At the r²SCAN level, a neutral missing N atom (VN) in Ga₄NAs₃ (space group Amm2) (cell size N_atoms = 32) shows a mean outward shift of the defect site's first shell of neighbours of 0.260 Å and a largest shift of a host atom of 0.655 Å.
According to r²SCAN, a neutral As-on-P antisite defect (AsP) in Pd₂La₂PAsO₂ (space group P4mm) (cell size N_atoms = 32) has a mean outward shift of the defect site's first shell of neighbours of 0.060 Å and a largest shift of a host atom of 0.075 Å.
At the r²SCAN level, a neutral Te vacancy (site 1 of 4) in HgZn2SeTe2 (space group P1) (24-atom cell) shows a mean outward shift of the defect site's first shell of neighbours of -0.455 Å and a largest shift of a host atom of 2.980 Å.
At the r²SCAN level, a neutral Ca vacancy in CaAlB3O7 (space group Cmme) (48-atom cell) shows a mean outward shift of the defect site's first shell of neighbours of 0.101 Å and a largest shift of a host atom of 0.198 Å.
At the r²SCAN level, a neutral missing Mg atom (VMg) in Zn₂MgSe₃ (space group I4̄m2) (cell size N_atoms = 30) shows a mean outward shift of the defect site's first shell of neighbours of -0.152 Å and a largest shift of a host atom of 0.190 Å.
At the r²SCAN level, a neutral missing Mo atom (VMo) (site 1 of 3) in Al₄Mo₁₁Nb (space group I4̄2m) (cell size N_atoms = 32) shows a mean outward shift of the defect site's first shell of neighbours of -0.004 Å and a largest shift of a host atom of 0.072 Å.
At the HSE level, a neutral missing O atom (Va_{O}) (site 3 of 5) in V₄MgO₁₀ (space group P1̄) (cell size N_atoms = 30) shows a mean outward shift of the defect site's first shell of neighbours of 0.307 Å and a largest shift of a host atom of 0.547 Å.
At the r²SCAN level, a neutral missing Mo atom (VMo) in ZnPd₆Mo (space group P4/mmm) (cell size N_atoms = 32) shows a mean outward shift of the defect site's first shell of neighbours of 0.019 Å and a largest shift of a host atom of 0.056 Å.
According to r²SCAN, a neutral missing Ti atom (VTi) (4-fold site) in Ti₃Ge₂ (space group P4/mbm) (cell size N_atoms = 30) has a mean outward shift of the defect site's first shell of neighbours of -0.057 Å and a largest shift of a host atom of 0.217 Å.
At the r²SCAN level, a neutral Si-on-Al antisite defect (SiAl) in AlLiSi (space group F4̄3m) (cell size N_atoms = 48) shows a mean outward shift of the defect site's first shell of neighbours of -0.075 Å and a largest shift of a host atom of 0.075 Å.
At the r²SCAN level, a neutral missing As atom (VAs) (8-fold site) in Be₄RbAs₃ (space group P4/mmm) (cell size N_atoms = 64) shows a mean outward shift of the defect site's first shell of neighbours of -0.171 Å and a largest shift of a host atom of 0.209 Å.
According to r²SCAN, a neutral In vacancy (site 4 of 6) in In6AlP6As (space group R3m) (42-atom cell) has a mean outward shift of the defect site's first shell of neighbours of -0.119 Å and a largest shift of a host atom of 0.193 Å.
According to HSE, a neutral Ga-on-Al antisite defect (GaAl) (site 4 of 4) in Al₄GaB₃N₈ (space group Cm) (cell size N_atoms = 32) has a mean outward shift of the defect site's first shell of neighbours of 0.045 Å and a largest shift of a host atom of 0.052 Å.
At the r²SCAN level, a neutral missing Ni atom (VNi) (next to 4 Ni and 6 Si) in Ni₇PdGe₂Si₆ (space group Pm) (cell size N_atoms = 32) shows a mean outward shift of the defect site's first shell of neighbours of -0.036 Å and a largest shift of a host atom of 0.177 Å.
According to r²SCAN, a neutral missing Ru atom (VRu) (4-fold site) in Ru₅Nb₃B₂ (space group P4/mbm) (cell size N_atoms = 40) has a mean outward shift of the defect site's first shell of neighbours of -0.125 Å and a largest shift of a host atom of 0.130 Å.
At the r²SCAN level, a neutral Mn-on-Zn antisite in Mn2ZnC (space group P63/mmc) (32-atom cell) shows a mean outward shift of the defect site's first shell of neighbours of 0.014 Å and a largest shift of a host atom of 0.054 Å.
At the r²SCAN level, a neutral Sb-on-P antisite defect (SbP) (next to 4 In) in GaIn₄P₃Sb₂ (space group I4̄m2) (cell size N_atoms = 30) shows a mean outward shift of the defect site's first shell of neighbours of 0.200 Å and a largest shift of a host atom of 0.200 Å.
At the r²SCAN level, a neutral Co-on-Ni antisite defect (CoNi) in NiCoCuS₄ (space group Imma) (cell size N_atoms = 28) shows a mean outward shift of the defect site's first shell of neighbours of -0.019 Å and a largest shift of a host atom of 0.021 Å.
At the r²SCAN level, a neutral Ca vacancy (site 2 of 2) in Ca2AgBiSe4 (space group P2/m) (32-atom cell) shows a mean outward shift of the defect site's first shell of neighbours of 0.208 Å and a largest shift of a host atom of 0.263 Å.
At the r²SCAN level, a neutral Zn vacancy (5-fold site) in Sr2Pd4Zn3In (space group P-4m2) (30-atom cell) shows a mean outward shift of the defect site's first shell of neighbours of -0.110 Å and a largest shift of a host atom of 0.176 Å.
According to r²SCAN, a neutral Sn vacancy in SnSiO3 (space group R-3) (30-atom cell) has a mean outward shift of the defect site's first shell of neighbours of 0.092 Å and a largest shift of a host atom of 0.111 Å.
At the r²SCAN level, a neutral missing O atom (VO) in SrB₂PbO₆ (space group R3̄) (cell size N_atoms = 40) shows a mean outward shift of the defect site's first shell of neighbours of 0.269 Å and a largest shift of a host atom of 0.643 Å.
According to GGA-PBEsol, a neutral S-on-Hg antisite (site 2 of 2) in Hg2SiS4 (space group I-4) (35-atom cell) has a mean outward shift of the defect site's first shell of neighbours of 0.036 Å and a largest shift of a host atom of 0.508 Å.
At the HSE level, a neutral missing Mn atom (VMn) (site 1 of 2) in Mn₃Co₂O₈ (space group C2/m) (cell size N_atoms = 26) shows a mean outward shift of the defect site's first shell of neighbours of 0.217 Å and a largest shift of a host atom of 0.386 Å.